Calculated properties

1. KSrSb (P63/mmc): DFT (r2SCAN) ΔHf -0.98 eV/atom
2. intermetallic Nb₄W₅Mo (P4/mmm): hybrid DFT (HSE06) (remark: doubtful: it includes the strain energy of another functional's geometry) ΔHf -0.05 eV/atom
3. Ta₂Mo₄B₃C (Amm2): rSCAN (remark: doubtful: it includes the strain energy of another functional's geometry) ΔHf -0.29 eV/atom
4. Hg4TeSO8 (P2): MACE-MPA-0+D3(BJ) (machine-learned potential) ΔHf -0.92 eV/atom
5. cesium tantalum bromide (Cs₂TaBr₆) (P-3m1): r2SCAN+SOC ΔHf -1.64 eV/atom
6. Ca₄Pd₃AuAl₄Ge₄ (R3m): DFT (PBEsol) ΔHf -0.61 eV/atom
7. Li6VSbO8 (P2): DFT (PBEsol) ΔHf -2.16 eV/atom
8. hafnium titanium iridium oxide (Hf₂TiIrO₈) (Cmm2): SevenNet-0 (machine-learned potential) ΔHf -2.68 eV/atom
9. iridium platinum palladium germanide (IrPtPd₄Ge₈) (P-1): DFT (r2SCAN) ΔHf -0.31 eV/atom
10. Ca2CoNiO2 (I-42m): TM (remark: doubtful: it includes the strain energy of another functional's geometry) ΔHf -1.34 eV/atom
11. intermetallic HfZr₃Fe₄Cu₂ (P1): hybrid DFT (HSE06) (remark: doubtful: it includes the strain energy of another functional's geometry) ΔHf 0.49 eV/atom
12. LaTaO4 (Cmc21): DFT (PBEsol) ΔHf -3.33 eV/atom